Computed values

When an N atom (in H8NSi3; bonded to 3 Si, and to Zn of the surface) of reacted trisilylamine (split into H8NSi3 (on O and Zn) and H (on Zn)) on (0001)-oriented wurtzite-phase ZnO, surface-hydroxylated to 5.6 bridging OH groups/nm² (coverage 0.92 per nm²) is calculated with HSE06 ΔSCF on r2SCAN+rVV10 geometries (remark: not checked against measurements; the slab has an unscreened polarization field; other products may be lower), the core-level N 1s binding-energy shift (relative to N bonded to 3 Si in gaseous SiH3(NSi2H6)) is -2.66 eV.
When an N atom (bonded to 3 Ga at 1.91 to 1.95 Å and 1 Al at 1.92 Å; 2.3 Å from the defect's centre; 6.1 Å into the Al0.25Ga0.75N from the interface at the Ga face (0001) of GaN) at interstitial H (charge -1; 4.8 Å into the Al0.25Ga0.75N from the interface at the Ga face (0001) of GaN) in a stack of pseudomorphic Al0.25Ga0.75N on GaN(0001) is calculated with r2SCAN ΔSCF on HSE06 geometries (remark: atoms' shifts narrowly missed their lab check; one small model of the interface; the alloy is an ordered stand-in), the core-level N 1s binding-energy shift (relative to the same atom without the defect) is -0.54 eV.